Formula, Space group, Functional, Remark, Result, observed
TiWCu2, "P4/mmm, tetragonal", revPBE, -, DOS within ~0.2 eV of EF 1.027 states/eV per atom; average Fermi velocity 3.351 10⁵ m/s, -
CsLiClBr, "R3m, rhombohedral", WC, -, atomic volume 29.3 Å³ per atom, -
Sn4ZrSe9Te, "P3m1, trigonal", PBE+D3(BJ), doubtful, unit cell dimension c 30.45 Å, -
cubic PTO, -, GGA-PBEsol, -, polycrystalline shear modulus in the Voigt-Reuss-Hill approximation 98.86 GPa; VRH Young's modulus 252.8 GPa; single-crystal elastic constant C11 318.2 GPa; single-crystal elastic constant C12 125.9 GPa; single-crystal elastic constant C44 100.7 GPa, "C11 234 GPa (cubic paraelectric, 783 K), C44 62 GPa (cubic paraelectric, 783 K); PbTiO3 (P4mm): Young's modulus 81 GPa (298 K)"